First-principles data

When a Co-for-Pt substitution (site 2 of 3) in intermetallic La3Pt4 (#148) (1 in 16) is calculated with MACE-MPA-0 (machine-learned potential), the substitution energy is 2.2 eV.